{"formula": "reaction MoH2(EtCp)2* → MoH(EtCp)2* + H* on Mo(110) precovered with 9.1 H per nm²", "case": "supercell area of 1.75 nm²", "xc": "harmonic transition-state theory on optB88-vdW//rev-vdW-DF2", "remark": "the same calculation in rev-vdW-DF2 missed its lab check on clean surfaces' barriers; an adsorbate's ring lies on the surface, and has nearly left its metal; may be too fast, as any rise to the separated fragments isn't counted", "log10 of the forward rate coefficient in s⁻¹ at 200 °C": 10.3, "log10 of the forward rate coefficient in s⁻¹ at 300 °C": 10.8, "log10 of the forward rate coefficient in s⁻¹ at 400 °C": 11.1}
{"formula": "silicon dangling bond back-bonded to three nitrogen atoms near the interface of Si3N4 on polar Al0.25Ga0.75N faces", "case": "1.0 Å into the amorphous Si3N4 from interface 2, the N face, (000-1), of Al0.25Ga0.75N against Si3N4, total charge 0, reaction: Si-H + H′2 → Si-H′ + HH′", "xc": "HISS", "remark": "one path at one site in one model; not checked against measurements", "relative energy of the initial configuration (zero: neutral passivated defect alone + gaseous H2) [eV]": 0.81, "energy at the top of the reaction barrier, taking the isolated uncharged passivated site plus H2 in vacuum as zero [eV]": 2.81, "ΔE of the final state (reference: passivated site alone at q = 0 and free H2) [eV]": 0.15}
{"formula": "Si–O bond scission by the OH⁻ ion in water for the SiH3–OSiH3 cluster model of hydrogen silsesquioxane (HSQ)", "case": "3 additional explicit H₂O, etchant at 1 mol L⁻¹, associative reaction path", "xc": "B3LYP-D4/C-PCM", "remark": "this method missed its lab check", "Gibbs free energy rise ΔG (25 °C, between the two barrier-defining points of ωB97M-V) [kJ/mol]": 43.7}
{"formula": "the reaction TiBr4* → TiBr3* + Br* on Al-terminated γ-TiAl(110) precovered with 3.7 CH3CH(CH2)CH3 per nm²", "case": "1.37 nm² cell", "xc": "rev-vdW-DF2", "remark": "this method missed its lab check on clean surfaces' barriers; the surface itself rearranges; the program warned about an electronic state; an adsorbed state may be short-lived; the layer rearranges into a higher form than its reference, and a lower one may exist; may include a further rebuilding of the surface; getting through the layer probably has a higher barrier; no saddle, as the path falls straight to the products", "activation energy along the proposed path, from the adsorbed reactant [eV]": 0.02}
{"formula": "hydroxylated wurtzite ZnO(0001), with 5.6 bridging OH per nm²", "case": "F atom (bonded to Si; one of 4 alike) of intact adsorbed SiF4, coverage 0.92 per nm²", "xc": "r2SCAN ΔSCF on r2SCAN+rVV10 geometries", "remark": "its lab check passed, but had no case like this; the slab has an unscreened polarization field; the slab's own field lowers the top's lines by roughly 0.2 eV against the substrate's; a bond of the surface opens", "F 1s BE (vs. E_vac of the adsorbate-free surface, one-point calibration to experiment) [eV]": 690.01}
{"formula": "H-terminated Si(111) (one H per surface Si) after addition of 3.5 HCl per nm²", "case": "recoil ejection of SiH3 from the surface, single 3.985 eV recoil event, entire SiH3 fragment knocked perpendicularly away from the surface, initially held by 1 Si–Si bond with its Si atom 0.89 Å lower than the highest atom, lateral cell area 1.15 nm², 0 K", "xc": "r2SCAN molecular dynamics", "largest force drawing SiH3 back toward the surface [eV/Å]": 2.13, "vertical displacement of SiH3 at maximum force [Å]": 0.77, "ejection angle from the surface normal as the SiH3 clears the surface [degrees]": 6, "E∥ of SiH3 as it clears the surface [eV]": 0.00, "KE_rot + KE_vib of SiH3 as it clears the surface [eV]": 0.00, "instantaneous kinetic energy of the substrate atoms as the SiH3 breaks clear [eV]": 0.21}
{"formula": "Pt at the coincidence interface of Cu(111) with Si-terminated 3C-SiC(111)", "case": "one solute atom per 0.72 nm², matched at 13:9 surface cells, rotated by 13.9°, SiC strained by -1.4% and -1.4%", "xc": "DFT-r2SCAN", "remark": "not checked against measurements; an idealized interface, with no sites tried inside the SiC", "energy change on moving the solute from a substitutional site in bulk Cu to the most stable segregation site [eV]": -0.50}
{"formula": "low-cristobalite SiO2(101) with 4.9 single silanol groups per square nanometre", "case": "reaction O-H* + CrO2Cl2 → O-CrO2Cl* + HCl (first ligand exchange), 1.63 nm² supercell", "xc": "r2SCAN+rVV10", "product-state bond length of the newly formed Cr–O bond [Å]": 1.71}